| crystal | space group | functional | lowest q = 0 optical phonon frequency ν_opt (minus sign if imaginary) [cm⁻¹] |
|---|---|---|---|
| Ca1 Rh1 Sn1 | P4/nmm | HSE12s | 99.94 |